| Compound | Symmetry | Case | Theory | Remark | Result |
|---|---|---|---|---|---|
| Y4C3 | I-43d | at 1.5 GPa | evGW@r2SCAN | - | computed band gap 0.87 eV |
| InGaSSe | Pmn2_1 | -2% biaxial strain in the (001) plane | GGA-PBEsol | doubtful: it relaxed to a cell whose proportions differ from the given one's by over 8% | directional harmonic mean hole mass ⟨1/mh*⟩⁻¹ 0.312 m_e; E_strained − E_unstrained 4.568 meV per atom; mean in-plane normal stress in the tension-positive convention -1.500 GPa |